DFT results

We ran PBEsol + Boltzmann transport on CsCl-type RhAl(110) with one N adatom per surface cell (lateral cell area of 100 Å²) (remark: the same calculation in r2SCAN missed its lab check on pure metals; a wider cell would probably scatter more) and found that its non-specularity 1 − p of electron scattering (0 if specular) is 0.290, its direction-averaged (ρ − ρ_bulk)·d per surface of a thick film is 8.04 μΩ cm nm, its one surface's contribution to (ρ − ρ0)d in a thick film with current along [001] is 7.84 μΩ cm nm, its one surface's contribution to (ρ − ρ0)d in a thick film with current along [1-10] is 8.19 μΩ cm nm, its diffuse surface scattering cross section per defect is 18.9 Å² and its increase in ρt over the clean surface, normalized to 1 defect per nm² is 5.23 μΩ cm nm. When the Si-terminated (111) surface of fluorite CoSi2 after random deposition of 8.2 C atoms/nm² and annealing (averaged over 2 configurations, as-cleaved spacing of 0.77 Å between the top layer and the next (Co) layer, 147 Å² surface cell) is calculated with PBEsol + Boltzmann transport (remark: the same calculation in r2SCAN missed its lab check on pure metals), the non-specularity 1 − p of electron scattering (0 if specular) is 0.805 and the surface-scattering contribution to the resistivity–thickness product per surface, thick-film limit is 14.96 μΩ cm nm. When fcc Al(100) roughened by a half-monolayer strip of its own atoms between two straight steps (terraces ~14.1 Å wide, 80 Å² lateral cell) is calculated with LAK + Boltzmann transport (remark: the same calculation in r2SCAN missed its lab check), the non-specularity 1 − p of electron scattering (0 if specular) is 0.357, the direction-averaged (ρ − ρ_bulk)·d per surface of a thick film is 4.14 μΩ cm nm, the Δρ·d per surface (thick-film limit, current along [011], parallel to the steps) is 3.11 μΩ cm nm and the surface-induced resistivity increment times thickness, Δρs·d, per surface (thick film, transport along [01-1], perpendicular to the steps) is 5.18 μΩ cm nm. When flat, uncovered fcc-Ir(110) surface without adsorbates (lateral cell area of 125 Å²) is calculated with PBEsol + Boltzmann transport (remark: the same calculation in r2SCAN missed its lab check), the non-specularity 1 − p of electron scattering (0 if specular) is 0.488, the direction-averaged (ρ − ρ_bulk)·d per surface of a thick film is 3.39 μΩ cm nm, the one surface's contribution to (ρ − ρ0)d in a thick film with current along [1-10] is 2.45 μΩ cm nm, the one surface's contribution to (ρ − ρ0)d in a thick film with current along [001] is 4.34 μΩ cm nm, the unrelaxed 1 − p, with p the Fuchs specularity parameter (0 for specular reflection) is 0.460 and the fully diffuse value of one surface's contribution to (ρ − ρ0)d in a thick film is 6.94 μΩ cm nm.